DFT results

Within r²SCAN, substitutional Cl at the Ru site of the Σ5 (210)[001] symmetric tilt grain boundary in CsCl-type RuAl (Ru-site substitution, d = 1.9 Å from the GB plane, GB area per solute 1.19 nm²) (remark: not checked against measurements) is found to have a segregation energy from a substitutional site in bulk RuAl (negative if bound) of -0.27 eV.